Computed values

beta-Si3N4 (No. 176), C–C defect pair (CSi–CSi), charge +1, spin 1/2, about Cs symmetry, nucleus: N with 1 C at 1.53 Å and 2 Si at 1.76 to 1.77 Å, 2.41 Å from the atom with the most spin, mean of 2 alike by DD-PBE0 on HSE06 geometries (remark: the sign means little, as η is near 1) -> C_Q(¹⁴N) -4.06 MHz